First-principles data

fluorinated monoclinic HfO2(001), with 7.6 bridging F per nm², then modified (added HF: 0.9 per nm²), recoil ejection of H from the surface, H atom 0.04 Å below the topmost atom, with 1 H-O bond to the surface, 5.681 eV recoil along the outward surface normal, 1.06 nm² cell, 0 K, single trajectory; r²SCAN molecular dynamics; force pulling the H back (at 1.79 fs): 5.67 eV/Å; force pulling the H back (at 4.52 fs): 2.46 eV/Å; force pulling the H back (at 9.25 fs): 0.57 eV/Å; force pulling the H back (at 16.17 fs): 0.09 eV/Å